crystal; space group; theory; shear modulus [GPa]; Young's modulus (Y) [GPa]
Zr8Ta3SbO26; C2, #5; r2SCAN; 99; 255
Ba3LaZr2Ti2N8; Cm, #8; r2SCAN; 44; 116
BaPdF6; R-3m, #166; r2SCAN; 25; 65
CsK2As; Fm-3m, #225; r2SCAN+rVV10; 11; 27
PbTeO3; P21/c; r2SCAN; 11; 27
Hf3Te; Pm-3n; r2SCAN; 18; 50
ordered NiGa0.5Al0.5; Fm-3m, #225; r2SCAN; 67; 178
Ni2AlSi3; P-4m2, #115; r2SCAN; 87; 223